formula; system; functional; remark; result
amorphous HfO2 with 6.7×10¹⁴ OH/cm²; "reaction O-H* + Hf(NMe2)4 → O-Hf(NMe2)3* + HNMe2 (Hf(NMe2)4 = tetrakis(dimethylamido)hafnium) at a full inhibitor layer of dichlorodimethylsilane (bound by SiMe2Cl2 + H* → SiC2H6Cl* + HCl; 3.3 per nm²), in-plane cell area 1.19 nm²"; HSE06-D3(BJ)//r2SCAN+rVV10; "not checked against measurements; one patch of a glass that a learned potential made"; "transition-state energy relative to the separated reactants 1.79 eV; activation barrier from the adsorbed state 2.58 eV; inhibitor-induced shift in transition-state energy (inhibited minus uninhibited surface, each at its best site) 3.85 eV"
bare Ru(0001); "reaction [C8H17S]* + Ru(tmm)(CO)3 → [C8H17S]Ru(tmm)(CO)2* + CO (Ru(tmm)(CO)3 = tricarbonyl(trimethylenemethane)ruthenium) at a full inhibitor layer of 1-octanethiol (bound by OctSH → C8H17S* + ½ H2; 5.7 per nm²), less one molecule per cell,, 1.57 nm² cell"; r2SCAN+rVV10; "not checked against measurements; from a constrained structure, not a true saddle; the reference layer relaxed to a lower form; the top may be a constrained point on the way into the layer"; transition-state energy relative to the separated reactants 0.87 eV